Simulation summary

| crystal | symmetry | functional | remark | energy of mixing from In2Ga2AlP5 and In2Ga2AlAs5 in the Imm2 structure [meV/atom] |
|---|---|---|---|---|
| monoclinic In2Ga2AlAs4P | Cm | HSE06 | doubtful: it includes the strain energy of another functional's geometry | 7.923 |